Calculated properties

r2SCAN+rVV10 gives a bilayer of GaSe-type Ga2SSe (S-Ga-Ga-Se from the bottom) in AbbA CbbC stacking (sites lettered from the bottom, anions in capitals) (remark: not checked against measurements) a stacking energy relative to AbbA BaaB of 2.68 meV per unit cell, an electrostatic potential step Δφ across the slab (vacuum above minus below) of 426.0 mV and a transferred electron density Δn (bottom layer → top layer) of 0.31 ×10¹² cm⁻².
rev-vdW-DF2 predicts that an antiparallel bilayer of GaSe-type GaTe midway between AbbA BaaB and AbbA CbbC stacking (sites lettered from the bottom, anions in capitals) (remark: not checked against measurements; sensitive to the choice of valence shells) has a stacking energy relative to AbbA BaaB of 17.25 meV per unit cell and a spacing of the atomic planes bounding the van der Waals gap of 3.555 Å.